Calculated properties

2H-tantalum diselenide was studied in r²SCAN+D3(BJ), where its density of states within about 0.2 eV of the Fermi level equals 0.782 states/eV per atom.